orthorhombic BeFrHBr2 in P212121, No. 19 / HSE06+D3 / mean atomic volume: 27.4 Å³ per atom
monoclinic ThFeI5Br in C2/m, No. 12 / r2SCAN+U / mean atomic volume: 46.5 Å³ per atom
rhombohedral AuLa2I2 in R-3m, No. 166 / r2SCAN+rVV10 / mean atomic volume: 36.6 Å³ per atom
TaMnP in Pnma / r2SCAN / mean atomic volume: 13.2 Å³ per atom